DFT results

BLYP+D3(BJ) run on Cs2NH5 (Cm) (remark: doubtful: it relaxed to a cell whose proportions differ from the given one's by over 8%) finished: E_f = -0.46 eV/atom
DFT-PBEsol run on Au₅Hf₃ (#123) (remark: without LO-TO splitting) finished: highest optical phonon frequency at Γ = 153 cm⁻¹
DFT (r2SCAN) run on Al₆Zn₂Rh (#157), neutral Zn on the Al site (Zn(Al)) (13-fold site), 27-atom cell, μi = μi(pure element) finished: formation energy = 0.23 eV
DFT (r2SCAN) run on CaSr₈Ba₆(101̄1) surface (#148), 8.6 Å thick layer finished: E_surf = 0.35 J/m^2
DFT (r2SCAN) run on SnPb₆Se₄Te₃ (#8), neutral Pb vacancy defect (Vac(Pb)) (site 1 of 6), 42-atom simulation cell finished: average nearest-neighbor outward relaxation at the defect site = 0.054 angstrom, max. displacement of host atoms = 0.227 angstrom
DFT-PBEsol run on AuPtTi, (001)-oriented slab, ~8 Å thick, indexed on the ordered crystal's axes, outermost Au replaced by Ag finished: ⟨dNN⟩ = 2.690 angstrom, thickness between the outermost atoms = 7.231 angstrom, nearest-neighbour distance from a substitution site to the rest of the slab = 2.814 angstrom
r2SCAN+rVV10 run on Sn₃HfS₂Se₆ (#6), I on the S site (I(S)) (next to 1 Hf and 2 Sn), sublattice concentration 1/4 finished: substitutional energy = -0.03 eV
PBEsol+D3(BJ) run on ZrGe3 (Cmcm), (001) surface, 11.5 Å film finished: computed band gap = 0.00 eV
DFT-PBEsol run on L12-ordered Pt₃Co, Ti on the Co site (Ti(Co)), dopant: Ti, 11.1% finished: DOS within ~0.4 eV of EF = 1.296 states/eV per atom, spin polarization near the Fermi level = -41.36 %, net spin magnetisation per cell = 22.48 μB, maximum local spin moment = 1.958 μB
DFT (r2SCAN) run on VTa₃Hf₂C₆ (#156), Sc on the Hf site (Sc(Hf)) (site 2 of 2), sublattice concentration 1/8 finished: cell length a = 3.169 angstrom, unit cell dimension c = 15.41 angstrom, average bond length at the dopant site (6 nearest neighbors) = 2.286 angstrom, relative change in volume per atom = -0.073 %
hybrid DFT (HSE06) run on AgK₄Cl₅(100) surface (#79), 14.3 Å thick layer finished: computed band gap = 4.50 eV
WC run on Ag7Sn3 (C2/m) finished: DOS within ~0.4 eV of EF = 0.319 states/eV per atom
r2SCAN+SOC run on GeSi₇C₇Sn (#160), As on the C site (As(C)) (site 4 of 7), dopant: As, 14.3% finished: DOS within ~0.4 eV of EF = 0.160 states/eV per atom
DFT-PBEsol run on SrB₂PtO₆ (#148), Co on the B site (Co(B)), sublattice concentration 1/8 (remark: doubtful: two programs disagree under PBEsol) finished: net spin magnetisation per cell = 4 μB, maximum local spin moment = 2.651 μB
optB86b-vdW run on Nb₃ZrMg₄N₈ (#166), neutral Mg vacancy defect (Vac(Mg)) (site 1 of 2), 32-atom cell, μi = μi(pure element) (remark: doubtful: it includes the strain energy of another functional's geometry) finished: formation energy = 3.22 eV
hybrid DFT (HSE06) run on Al₂Zr₃O (#213), S on the O site (S(O)), sublattice concentration 1/4 finished: substitutional energy = 2.15 eV
BEEF-vdW run on Au₂Pd₇Ta₃ (#139), neutral Au on the Pd site (Au(Pd)) (next to 2 Au, 6 Pd and 4 Ta), 24-atom cell, μi = μi(pure element) (remark: doubtful: it includes the strain energy of another functional's geometry) finished: formation energy = 0.95 eV
DFT-PBEsol run on HfZr2Rh3, (001) film, about 15 Å thick (on the ordered crystal's own axes), with Ir for the outermost Rh finished: ⟨dNN⟩ = 2.697 angstrom, thickness between the outermost atoms = 12.50 angstrom, nearest-neighbour distance from a substitution site to the rest of the slab = 2.676 angstrom
DFT-PBEsol run on Ga₈PdMg₂ (#123), neutral Ga vacancy defect (Vac(Ga)) (site 2 of 3), 33-atom simulation cell finished: DOS within ~0.4 eV of EF = 0.363 states/eV per atom
DFT (r2SCAN) run on Rb2LiCrI6, (10-10) film, about 14 Å thick (on the ordered crystal's own axes), with Cl for the outermost I finished: E_vac − E_CBM = 3.94 eV
DFT (r2SCAN) run on Mo2Cr (P-3m1), Re substituting for Mo, 1 in 18 (remark: doubtful) finished: DOS within ~0.4 eV of EF = 0.725 states/eV per atom
DFT-PBEsol run on Ga₈ZnNi₆(101̄1) surface (#148), 11.1 Å thick layer finished: E_surf = 1.77 J/m^2
r2SCAN+SOC run on CdI2-type titanium(IV) telluride, Al on the Ti site (Al(Ti)), sublattice concentration 1/9 (remark: doubtful: it includes the strain energy of another functional's geometry) finished: substitutional energy = 1.67 eV
DFT (r2SCAN) run on Mo₄ZrY (#216), Hf on the Zr site (Hf(Zr)), sublattice concentration 1/4 finished: DOS within ~0.4 eV of EF = 0.858 states/eV per atom